Calculated properties

rev-vdW-DF2 gives MgSnO2 [P4mm] a calculated band gap E_g of 1.6 eV.
LDA (VWN) gives Ge3HfO8 [Immm] (+1.5% [010] uniaxial strain, lateral dimensions fixed) a calculated band gap E_g of 1.4 eV.
DFT-PBEsol gives LaMnAu2 [P4/mmm] ((001) biaxial strain, ε = +2%) a calculated band gap E_g of 0.0 eV.
HSE06@PBE predicts that Sr2HfZrO6 [Fm-3m] (pressure: 3 GPa) has a calculated band gap E_g of 5.4 eV.
DFT-PBEsol predicts that InAlPBi [R3m] ((0001) biaxial strain, ε = -4.5%) has a calculated band gap E_g of 0.0 eV.
DFT (r2SCAN) predicts that ScCu2 [P6/mmm] (pressure: 3 GPa) has a calculated band gap E_g of 0.0 eV.
GW (G0W0@PBE) predicts that Sn2Ge2SeS2Te [Pm] (+1.6% uniaxial deformation along [001]) has a calculated band gap E_g of 0.6 eV.
DFT (LDA) gives Re4STe7 [Cm] a calculated band gap E_g of 0.0 eV.